Calculated properties

Within PBEsol, In2GeSiO7 (space group Cm) (+1.6% biaxial strain in the (100) plane, other dimensions held) is found to have a mean nearest-neighbour (NN) spacing of 1.776 angstrom, a shortest Ge nearest-neighbour distance of 1.754 angstrom and a d_max from Ge to its first coordination shell of 1.773 angstrom.